Simulation summary

formula; space group; theory; longitudinal sound velocity vl (polycrystalline) [km/s]; S-wave velocity of the polycrystalline material [km/s]; Debye temperature from elastic constants [K]
ZrTiHfN3; Imm2; DFT-PBEsol; 7.397; 4.292; 639.2
Zr₆PdSb; Pm-3, #200; MACE-MPA-0 (machine-learned potential); 4.552; 2.314; 279.7